DFT results

A 2D form of tungsten(IV) selenide (in-plane εxx = εyy = +2%) was studied in PBE, where its energy relative to the unstrained cell equals 10.60 meV/atom and its mean in-plane stress, positive in tension equals 2.616 N/m. Within SevenNet-0 (machine-learned potential), NbV3O8 (space group Pmmm) (+1.5% shear strain between [100] and [010]) is found to have an energy relative to the unstrained cell of 0.102 meV/atom and a shear stress of 0.247 GPa. Sn₂GeSi (space group P4̄m2) (ε_biax = +1% in the (001) plane, all other strains zero) was studied in r2SCAN+rVV10, where its energy relative to the unstrained cell equals 2.411 meV/atom and its mean in-plane stress, positive in tension equals 1.367 GPa. InBNSb (space group P3m1) (ε_biax = +1.5% in the (112̄0) plane, all other strains zero) was studied in r²SCAN (remark: doubtful: it includes the strain energy of another functional's geometry), where its energy relative to the unstrained cell equals 3.056 meV/atom. cubic yttrium sesquioxide ((001) in-plane biaxial strain of -3%) was studied in PET-OMAD-S (machine-learned potential), where its energy relative to the unstrained cell equals 18.30 meV/atom and its mean in-plane stress, positive in tension equals -6.835 GPa. SnGe (space group R3m) ((0001) in-plane biaxial strain of +2%) was studied in MACE-MPA-0 (machine-learned potential), where its energy relative to the unstrained cell equals 5.310 meV/atom and its mean in-plane stress, positive in tension equals 1.398 GPa. Zr2V3N5 (space group R-3m) (-0.75% uniaxial strain along [0001]) was studied in CHGNet 0.3.0 (machine-learned potential), where its energy relative to the unstrained cell equals 0.304 meV/atom and its uniaxial stress, positive in tension equals -1.201 GPa. NbTaP₂ (space group Imm2) ((001) in-plane biaxial strain of +0.8%) was studied in PBE, where its energy relative to the unstrained cell equals 2.424 meV/atom and its mean in-plane stress, positive in tension equals 3.051 GPa. β-trisilicon tetranitride (space group P6₃/m) (uniaxially strained by +1% along [0001], zero transverse strain) was studied in PBEsol, where its energy relative to the unstrained cell equals 1.589 meV/atom and its uniaxial stress, positive in tension equals 5.130 GPa. PdPtIr₂Si₄ (space group Pm) ((001) in-plane biaxial strain of -3.6%) was studied in PET-MAD-S 1.6 (machine-learned potential), where its energy relative to the unstrained cell equals 42.73 meV/atom and its mean in-plane stress, positive in tension equals -13.79 GPa. CdHgSe₂ (space group P3m1) (sheared by +1.5% between the [11̄00] and [0001] axes) was studied in PBEsol, where its energy relative to the unstrained cell equals 0.235 meV/atom and its shear stress equals 0.174 GPa. Within GFN1-xTB (tight binding), In2PAs (space group R3m) (+3% biaxial strain in the (0001) plane) is found to have an energy relative to the unstrained cell of 14.74 meV/atom and a mean in-plane stress, positive in tension of 2.847 GPa. Al₂BiScO₆ (space group R3) (uniaxial [0001] strain of -1.6%) was studied in MACE-MPA-0 (machine-learned potential), where its energy relative to the unstrained cell equals 1.705 meV/atom and its uniaxial stress, positive in tension equals -3.192 GPa. Within PBEsol, Ni₂Pt₂GeSi₃ (space group Pm) ((100) in-plane biaxial strain of -0.8%) (remark: doubtful) is found to have an energy relative to the unstrained cell of 1.403 meV/atom. GeBi₂Sb₂Te₇ (space group P3̄m1) ((0001) in-plane biaxial strain of +1%) was studied in rev-vdW-DF2, where its energy relative to the unstrained cell equals 1.214 meV/atom and its mean in-plane stress, positive in tension equals 0.654 GPa. Within PET-OMAD-S (machine-learned potential), GaW₄S₈ (space group F4̄3m) (ε_biax = +1.5% in the (001) plane, all other strains zero) is found to have an energy relative to the unstrained cell of 5.700 meV/atom and a mean in-plane stress, positive in tension of 3.368 GPa. Ni₂FeMn (space group Pmmm) ((001) in-plane biaxial strain of +1%) was studied in PET-OMat-S (machine-learned potential) (remark: doubtful: it relaxed to a cell whose proportions differ from the given one's by over 8%), where its energy relative to the unstrained cell equals 1.941 meV/atom and its mean in-plane stress, positive in tension equals 2.682 GPa. Bi₃SbTe₆ (space group R3m) (ε_biax = -1.5% in the (0001) plane, all other strains zero) was studied in rev-vdW-DF2, where its energy relative to the unstrained cell equals 4.812 meV/atom and its mean in-plane stress, positive in tension equals -1.405 GPa. δ-SnAu (space group P6₃/mmc) (uniaxial [112̄0] strain of +1%) was studied in PET-MAD-S 1.6 (machine-learned potential), where its energy relative to the unstrained cell equals 0.405 meV/atom and its uniaxial stress, positive in tension equals 0.575 GPa. Within PBE, Pt₃Ti₃GeSi₂ (space group P6̄) (sheared by +2.25% between the [11̄00] and [0001] axes) is found to have an energy relative to the unstrained cell of 2.227 meV/atom and a shear stress of 2.066 GPa. Al₂PBi (space group R3m) (ε_biax = +1.5% in the (112̄0) plane, all other strains zero) was studied in PET-OMat-S (machine-learned potential), where its energy relative to the unstrained cell equals 4.486 meV/atom and its mean in-plane stress, positive in tension equals 1.773 GPa. Ge₃Sn (space group P3̄m1) ((0001) in-plane biaxial strain of +0.8%) was studied in SevenNet-l3i5 (machine-learned potential), where its energy relative to the unstrained cell equals 0.792 meV/atom and its mean in-plane stress, positive in tension equals 0.607 GPa. Ga3AlAs4 (space group Pmm2) (-2% biaxial strain in the (100) plane) was studied in PET-OMAD-S (machine-learned potential), where its energy relative to the unstrained cell equals 7.795 meV/atom and its mean in-plane stress, positive in tension equals -2.778 GPa. Within PBEsol, Si₄GeC₃ (space group P4̄3m) ((001) in-plane biaxial strain of +3%) is found to have an energy relative to the unstrained cell of 18.99 meV/atom and a mean in-plane stress, positive in tension of 8.128 GPa.